Calculated properties

| crystal | symmetry | functional | remark | result |
|---|---|---|---|---|
| cubic TiMnFeSn | #216 | r2SCAN + SOC | - | orbital magnetic moment of titanium with spins along the a axis -0.018 Bohr magnetons; orbital magnetic moment of manganese with spins along the a axis 0.013 Bohr magnetons; orbital magnetic moment of iron with spins along the a axis 0.060 Bohr magnetons |
| orthorhombic TlBa2LaO5 | #36 | r2SCAN | - | avg. Bader vol. (Tl) 18.4 Å³; avg. Bader vol. (Ba) 23.6 Å³; avg. Bader vol. (La) 18.6 Å³; avg. Bader vol. (O) 15.5 Å³ |
| tetragonal SrMg30MnO32 | #123 | r2SCAN+U shifted to the HSE06 gap | - | long-wavelength refractive index 1.71; high-frequency dielectric constant 2.94; real part of the complex refractive index at 589 nm 1.73; long-wavelength birefringence 0.001; birefringence at a wavelength of 589 nm 0.001; Abbe coefficient 60 |
| tetragonal NbNi4As2 | #136 | r2SCAN | - | real part of the dielectric function at 633 nm 1.8; Im(ε) at 633 nm 20 |
| orthorhombic Ti8Pt7Al15 | #44 | r2SCAN | - | total DOS at the Fermi energy calculated with SOC 0.14 per eV per atom; E_coh (SOC) 5.11 eV atom⁻¹ |
| tetragonal CaScIn2 | #123 | r2SCAN | - | 3d-projected local density of states at the Fermi level per eV per scandium atom 0.44; 3d-projected local density of states at the Fermi level per eV per calcium atom 0.20; 5s-projected local density of states at the Fermi level per eV per indium atom 0.031; 5p-projected local density of states at the Fermi level per eV per indium atom 0.21 |
| orthorhombic CdFeSnO4 | #74 | r2SCAN+U | - | plasma frequency 0.55 eV; rms electron group velocity at EF 1.99 ×10⁵ m/s; ρ0 × λ 596 ×10⁻¹⁶ Ω m²; minimum plasma frequency 0.55 eV; ωp,max 0.56 eV; product of bulk resistivity and mean free path (ρ0λ) along the optimal axis 499 ×10⁻¹⁶ Ω m² |
| tetragonal Ti2Mo2Ni | #139 | r2SCAN | - | plasma frequency 4.35 eV; rms electron group velocity at EF 4.61 ×10⁵ m/s; ρ0 × λ 12.6 ×10⁻¹⁶ Ω m²; minimum plasma frequency 3.30 eV; ωp,max 4.79 eV; product of bulk resistivity and mean free path (ρ0λ) along the optimal axis 10.1 ×10⁻¹⁶ Ω m² |
| trigonal CaEu2I6 | #162 | r2SCAN+rVV10 | - | Vzz(Ca) 0.25 ×10²¹ V/m²; Ca quadrupolar asymmetry parameter ηQ 0.00; Ca NQCC (absolute value) 0.242 MHz; max. NQR freq. (Ca) 0.052 MHz; Vzz(Eu) -0.21 ×10²¹ V/m²; Eu quadrupolar asymmetry parameter ηQ 0.00 |
| monoclinic MoCrAs3 | #12 | r2SCAN | - | mean Bader charge on molybdenum atoms 0.71 e; mean Bader charge on chromium atoms 0.90 e; mean Bader charge on arsenic atoms -0.54 e |
| La3Rh | Cmcm | r2SCAN | - | V/N 32 A^3/atom |
| monoclinic Nb2WTe6 | #12 | r2SCAN+rVV10 | metallic, and in good metals electrons carry most of the heat | K/G 1.77; longitudinal sound velocity 2.94 km s⁻¹; sound velocity vT (shear mode) 1.67 km s⁻¹; average acoustic velocity 1.85 km s⁻¹; Debye temperature 184 K; minimum lattice contribution to the thermal conductivity 0.39 W/mK |
| orthorhombic Ni5PtAl6 | #65 | r2SCAN | - | imaginary part of the dielectric constant due to interband transitions at 0.5 eV 41; imaginary part of the dielectric constant due to interband transitions at 0.75 eV 10; imaginary part of the dielectric constant due to interband transitions at 1 eV 4.4; imaginary part of the dielectric constant due to interband transitions at 1.25 eV 4.5; imaginary part of the dielectric constant due to interband transitions at 1.5 eV 4.7; imaginary part of the dielectric constant due to interband transitions at 2 eV 7.2 |
| orthorhombic BaCuSn2 | #65 | r2SCAN | - | Cu NQCC (absolute value) 8.53 MHz; max. NQR freq. (Cu) 4.34 MHz |
| CsSi(P2O7)F | P21 | r2SCAN | - | energy separation between the two highest valence bands 0.00 eV |
| rhombohedral La2Pd6As | #166 | r2SCAN | - | reflectivity (450 nm) 45 %; reflectivity (550 nm) 49 %; reflectivity (633 nm) 48 %; reflectivity (650 nm) 48 % |
| orthorhombic FePd14Au | #38 | r2SCAN | - | saturation magnetic polarisation Js 0.40 T; spin polarisation P(EF) -74 % |
| monoclinic Mg2Rh4Ga3 | #12 | r2SCAN | - | Vzz(Mg) 1.31 ×10²¹ V/m²; Mg quadrupolar asymmetry parameter ηQ 0.22; Mg NQCC (absolute value) 6.28 MHz; max. NQR freq. (Mg) 1.87 MHz |
| monoclinic CaGaTaO5 | #15 | r2SCAN shifted to the HSE06 gap | - | refractive index nb at 589 nm 1.94; 589 nm refractive index along an indicatrix axis inclined at 42° to a 1.95; refractive index n for 589 nm light polarised at 18° to the c axis 1.96 |
| tetragonal CaRu4Sn6 | #121 | r2SCAN | - | imaginary part of the dielectric constant due to interband transitions at 3 eV 18; imaginary part of the dielectric constant due to interband transitions at 5 eV 11 |
| Li8N2Po | I41md | r2SCAN shifted to the HSE06 gap | - | ordinary index no at 589 nm (E ⊥ c) 2.62; refractive index nc at 589 nm 2.60 |
| Rb2U3Po6 | C2/m | r2SCAN+rVV10 | - | saturation magnetic polarisation Js 0.20 T; spin polarisation P(EF) 100 % |
| orthorhombic Sr3Pd2Au2Ge4 | #71 | r2SCAN | - | total DOS at the Fermi energy calculated with SOC 0.48 per eV per atom |
| tetragonal BaYAu | #129 | r2SCAN | - | real part of the dielectric function at 633 nm -3.0; Im(ε) at 633 nm 10 |